DFT results

With HSE06 hybrid DFT, we obtain for substitutional Mo on the As site in enargite Cu3AsS4 a transition level above valence band (+1/0) of 0.66 eV and a transition level below conduction band (+1/0) of 0.28 eV.